Crystal & Space group & Case & experiment & Theory & Remark & Result \\
\hline
trigonal ordered Pb$_2$SnS$_{1.5}$Te$_{1.5}$ & P3m1, no. 156 & Li on the Sn site (LiSn) (next to 3 S and 3 Te), on 1 of 6 sublattice sites & - & HSE & - & calculated widest gap near the Fermi level 0.591 eV; calculated gap between filled and empty levels 0.000 eV \\
rhombohedral ScBiRu$_2$O$_6$ & R3, no. 146 & neutral Ru vacancy defect (VRu) (site 1 of 2), 30-site supercell & - & BEEF-vdW & doubtful: the average over energy may be far from the value at the Fermi level itself, and can even change the other way & density of states within about 0.4 eV of the Fermi level 0.679 states/eV per atom \\
(110) monoclinic Cs$_5$F$_4$Cl surface & C2/m, no. 12 & film thickness 8.1 Å & - & WC & - & ionization potential 5.20 eV \\
Pt2Co5Al7 & P2/m & - & - & BEEF-vdW & - & density of states within about 0.4 eV of the Fermi level 0.418 states/eV per atom; spin polarisation near the Fermi level 28.66 %; largest spin moment on one atom 0.700 μB \\
Zr5Te4 & I4/m & Y substituting for Zr (12-fold site), 1 in 15 & - & r²SCAN & - & density of states within about 0.4 eV of the Fermi level 0.691 states/eV per atom \\
monoclinic As$_2$SSe$_2$ & C2/m, no. 12 & - & - & r2SCAN+D4 & - & median energy of the optical transitions 2.454 eV \\
Hf2PdAl3 & P63/mmc & neutral Pd-on-Al antisite, 36-atom cell, from the pure elements & - & HSE & doubtful: it includes the strain energy of another functional's geometry & formation energy -0.41 eV \\
monoclinic Fe$_4$ZnGa & C2/m, no. 12 & - & - & GGA-PBEsol & - & density of states within about 0.2 eV of the Fermi level 0.449 states/eV per atom; spin polarisation near the Fermi level 11.44 %; largest spin moment on one atom 2.262 μB \\
CrRh3 & Pm-3m & (111) surface, 6.5 Å film & - & DFT-LDA & doubtful & work function 5.40 eV \\
L12 Pt3Sn & Pm-3m & Cd substituting for Pt, 1 in 24 & - & r²SCAN & - & substitution energy 0.51 eV \\
orthorhombic ZrCuGe & Pnma, no. 62 & Hf on the Zr site (HfZr), on 1 of 8 sublattice sites & - & DFT-LDA & doubtful: it includes the strain energy of another functional's geometry & substitution energy 0.29 eV \\
CuPt-ordered Ga2PAs & R3m & neutral Li interstitial, 28-atom cell, from the pure elements & - & PBEsol+D3(BJ) & - & formation energy 0.29 eV \\
MgOsO4 & - & (010) film, about 13 Å thick ({110} on the underlying tetragonal axes), with Se for the outermost O & - & TASK & - & net magnetic moment 0.15 μB per atom \\
monoclinic Zn$_3$BiI$_3$ & Pm, no. 6 & - & - & r²SCAN & - & hole mass (harmonic mean over directions) 0.152 m_e \\
tetragonal Ba$_2$As & I4/mmm, no. 139 & Sn on the As site (SnAs), on 1 of 10 sublattice sites & - & GGA-PBEsol & - & density of states within about 0.4 eV of the Fermi level 0.601 states/eV per atom \\
(101) tetragonal CaLaCo$_4$P$_4$ surface & P4/mmm, no. 123 & film thickness 14.2 Å & - & SevenNet-0 (machine-learned potential) & - & surface energy 0.83 J/m² \\
(11$\bar{2}$0) rhombohedral Pb$_3$Sn$_2$Se$_5$ surface & R$\bar{3}$m, no. 166 & film thickness 8.5 Å & - & DFT-LDA & - & ionization potential 4.69 eV \\
sellaite (MgF$_2$) & - & (101) facet, film thickness 12.8 Å & bulk MgF2 (P42/mnm): optical gap = 11.8 eV (single crystal, approximate one-photon absorption edge) & HSE & - & calculated band gap 8.26 eV \\
(001) orthorhombic HfPtPd$_2$ surface & Cmcm, no. 63 & film thickness 6.9 Å & - & HSE12s & - & calculated band gap 0.00 eV \\
tetragonal Ta$_4$Ru$_2$NiPdSn$_4$ & I$\bar{4}$, no. 82 & - & - & r²SCAN & - & transverse speed of sound in a polycrystal 2.582 km/s; elastic Debye temperature 321.0 K \\
rhombohedral Zr$_6$RuIn & R$\bar{3}$, no. 148 & - & - & r2SCAN+D3(BJ) & - & density of states within about 0.4 eV of the Fermi level 0.919 states/eV per atom \\
Fe13Co3 & P4/mmm & - & - & r²SCAN & - & net magnetic moment 2.50 μB per atom \\
monoclinic ordered In$_{0.625}$Al$_{0.375}$P$_{0.375}$As$_{0.625}$ & Pm, no. 6 & neutral As vacancy defect (VAs) (site 4 of 5), 32-site supercell & - & DFT-LDA & doubtful & net spin moment of the cell 0.061 μB; largest spin moment on one atom 0.017 μB \\
rhombohedral NaLi$_2$InF$_6$ & R3, no. 146 & neutral antisite Li on the Na sublattice (LiNa), 40-atom cell, chemical potentials of the pure elements & - & r²SCAN & - & formation energy -0.08 eV \\
B20 NiSi & P213 & - & - & r²SCAN & - & density of states within about 0.4 eV of the Fermi level 0.322 states/eV per atom \\
rhombohedral ScSbNi$_2$O$_6$ & R3, no. 146 & Zn on the Ni site (ZnNi) (site 2 of 2), on 1 of 8 sublattice sites & - & HSE & - & calculated widest gap near the Fermi level 4.325 eV; calculated gap between filled and empty levels 4.325 eV; net spin moment of the cell 2 μB; largest spin moment on one atom 1.701 μB \\
Ga & - & (010) thin film, around 12 angstroms thick, outermost gallium swapped out for aluminum & - & r²SCAN & - & work function 4.40 eV \\
InAl6Sb7 & R3m & Si substituting for Sb (site 2 of 7), 3.57% Si & - & HSE & - & calculated widest gap near the Fermi level 1.502 eV; calculated gap between filled and empty levels 0.000 eV \\
trigonal DyAl$_2$Si$_2$ & P$\bar{3}$m1, no. 164 & - & - & HSE & not the ground state & net magnetic moment 1.02 μB per atom \\
monoclinic Al$_2$O$_3$ & Cm, no. 8 & neutral Al vacancy defect (VAl), 30-site supercell & undoped Al2O3 (sapphire, R-3c): band gap = 9.0 eV (300 K) & DD-RSH-CAM & doubtful & calculated widest gap near the Fermi level 3.526 eV \\
(110) tetragonal BeH$_2$ surface & I$\bar{4}$2d, no. 122 & film thickness 5.6 Å & - & HSE & - & calculated band gap 5.33 eV \\
(110) monoclinic CaNi$_2$In$_2$ surface & C2/m, no. 12 & film thickness 11.1 Å & - & GGA-PBEsol & - & surface energy 1.14 J/m² \\